DFT results

## ScAuSnS3 (Cmcm)
DFT (r2SCAN) results
density ρ: 5.635 g/cc
mean distance to the closest neighbouring atom: 2.481 angstrom
a: 3.828 angstrom
lattice parameter b: 14.03 angstrom
unit-cell edge length c: 10.03 angstrom
average nearest-neighbor distance at the 6-coordinate Sc site: 2.607 angstrom

## SrLaRu2Si2 (P4mm)
DFT (r2SCAN) results
density ρ: 5.967 g/cc
mean distance to the closest neighbouring atom: 2.653 angstrom
a: 4.264 angstrom
unit-cell edge length c: 7.421 angstrom
average nearest-neighbor distance at the 4-coordinate Si site: 2.411 angstrom

## Co4Pd5 (I4/mmm)
DFT (PBEsol) results
density ρ: 10.99 g/cc
mean distance to the closest neighbouring atom: 2.486 angstrom
a: 7.870 angstrom
unit-cell edge length c: 3.747 angstrom
average nearest-neighbor distance at the 12-coordinate Pd site: 2.665 angstrom

## ZrVSi2O7 (C2), ↑↓↑↓ spin stacking of (110) planes
DFT (r2SCAN) results
density ρ: 4.001 g/cc
mean distance to the closest neighbouring atom: 1.711 angstrom

## HfZrC2 (P-3m1)
DFT (r2SCAN) results
density ρ: 9.562 g/cc
mean distance to the closest neighbouring atom: 2.328 angstrom
a: 3.309 angstrom
unit-cell edge length c: 21.52 angstrom

## KCaTa2O6 (Cmmm)
DFT (r2SCAN) results
density ρ: 7.024 g/cc
mean distance to the closest neighbouring atom: 2.136 angstrom
a: 7.936 angstrom
lattice parameter b: 8.006 angstrom
unit-cell edge length c: 3.997 angstrom
average nearest-neighbor distance at the 6-coordinate Ta site: 2.002 angstrom

## HfMo6P4 (P-6m2)
DFT (r2SCAN) results
density ρ: 8.994 g/cc
mean distance to the closest neighbouring atom: 2.491 angstrom
a: 7.584 angstrom
unit-cell edge length c: 3.255 angstrom
Mo-site bond distance averaged over the first neighbor shell: 2.653 angstrom

## Nb4HgC2As (P-6m2)
DFT (r2SCAN) results
density ρ: 9.226 g/cc
mean distance to the closest neighbouring atom: 2.358 angstrom
a: 3.277 angstrom
unit-cell edge length c: 12.99 angstrom
average nearest-neighbor distance at the 6-coordinate Hg site: 3.035 angstrom

## SnPb5S6 (P2/m)
DFT (r2SCAN) results
density ρ: 7.086 g/cc
mean distance to the closest neighbouring atom: 2.959 angstrom
a: 7.285 angstrom
lattice parameter b: 4.206 angstrom
unit-cell edge length c: 10.30 angstrom
cell angle beta (conventional cell): 90.01 degrees

## C13H10N4Se5 (C2)
r2SCAN+D3(BJ) results
density ρ: 2.567 g/cc
mean distance to the closest neighbouring atom: 1.267 angstrom
a: 18.65 angstrom
lattice parameter b: 5.962 angstrom
unit-cell edge length c: 7.511 angstrom
cell angle beta (conventional cell): 107.0 degrees

## Sc3Ni2Ag (P4/mmm)
DFT (r2SCAN) results
density ρ: 5.848 g/cc
mean distance to the closest neighbouring atom: 2.768 angstrom
a: 3.193 angstrom
unit-cell edge length c: 10.03 angstrom
average nearest-neighbor distance at the 8-coordinate Ni site: 2.735 angstrom

## Ti4WCo (Cmmm)
DFT (r2SCAN) results
density ρ: 7.851 g/cc
mean distance to the closest neighbouring atom: 2.635 angstrom
a: 4.364 angstrom
lattice parameter b: 9.582 angstrom
unit-cell edge length c: 4.393 angstrom
average nearest-neighbor distance at the 8-coordinate W site: 2.641 angstrom

## PbGeP2 (I-42d)
DFT (r2SCAN) results
density ρ: 5.933 g/cc
mean distance to the closest neighbouring atom: 2.481 angstrom
a: 6.773 angstrom
unit-cell edge length c: 8.341 angstrom
average nearest-neighbor distance at the 4-coordinate Pb site: 2.955 angstrom

## Ca6STeSe4 (C2/m)
DFT (r2SCAN) results
density ρ: 3.703 g/cc
mean distance to the closest neighbouring atom: 2.926 angstrom
a: 7.329 angstrom
lattice parameter b: 12.69 angstrom
unit-cell edge length c: 7.317 angstrom
cell angle beta (conventional cell): 109.3 degrees

## ZrVTi2Si4 (Pmmm)
DFT (r2SCAN) results
density ρ: 4.866 g/cc
mean distance to the closest neighbouring atom: 2.576 angstrom
a: 3.610 angstrom
lattice parameter b: 4.385 angstrom
unit-cell edge length c: 7.551 angstrom
average nearest-neighbor distance at the 12-coordinate V site: 2.735 angstrom

## YMgAsO (P4/nmm)
DFT (PBEsol) results
density ρ: 4.720 g/cc
mean distance to the closest neighbouring atom: 2.443 angstrom
a: 4.034 angstrom
unit-cell edge length c: 8.829 angstrom
average nearest-neighbor distance at the 8-coordinate Mg site: 2.741 angstrom

## CuTiN2 (Pnma)
DFT (r2SCAN) results
density ρ: 5.334 g/cc
mean distance to the closest neighbouring atom: 1.981 angstrom
a: 6.084 angstrom
lattice parameter b: 4.123 angstrom
unit-cell edge length c: 6.921 angstrom
average nearest-neighbor distance at the 4-coordinate Cu site: 2.056 angstrom

## Na2BrI (P4/mmm)
DFT (PBEsol) results
density ρ: 3.555 g/cc
mean distance to the closest neighbouring atom: 3.085 angstrom
a: 4.375 angstrom
unit-cell edge length c: 6.169 angstrom
shortest interatomic distance involving Na: 3.085 angstrom

## SrTaNiAs2 (I-4m2)
DFT (PBEsol) results
density ρ: 7.881 g/cc
mean distance to the closest neighbouring atom: 2.652 angstrom
a: 3.934 angstrom
unit-cell edge length c: 12.99 angstrom
average nearest-neighbor distance at the 4-coordinate Ta site: 2.499 angstrom

## Ba2CuO2Cl2 (I4/mmm)
DFT (r2SCAN) results
density ρ: 5.243 g/cc
mean distance to the closest neighbouring atom: 2.537 angstrom
a: 4.096 angstrom
unit-cell edge length c: 16.65 angstrom
average nearest-neighbor distance at the 4-coordinate Ba site: 2.747 angstrom

## LiGeBiSe3 (Pm)
hybrid DFT (HSE06) results
density ρ: 5.980 g/cc
mean distance to the closest neighbouring atom: 2.671 angstrom

## YGaSn (P6/mmm)
DFT (PBEsol) results
density ρ: 6.695 g/cc
mean distance to the closest neighbouring atom: 2.945 angstrom
a: 4.837 angstrom
unit-cell edge length c: 6.789 angstrom
average nearest-neighbor distance at the 14-coordinate Y site: 3.286 angstrom

## MnFe3CoNi3 (Imm2)
DFT (PBEsol) results
density ρ: 8.922 g/cc
mean distance to the closest neighbouring atom: 2.454 angstrom
a: 3.487 angstrom
lattice parameter b: 3.499 angstrom
unit-cell edge length c: 13.96 angstrom
average nearest-neighbor distance at the 12-coordinate Co site: 2.460 angstrom

## CsKS (Pnma)
DFT (r2SCAN) results
density ρ: 3.221 g/cc
mean distance to the closest neighbouring atom: 3.288 angstrom
a: 8.628 angstrom
lattice parameter b: 5.178 angstrom
unit-cell edge length c: 9.418 angstrom
average nearest-neighbor distance at the 11-coordinate Cs site: 3.795 angstrom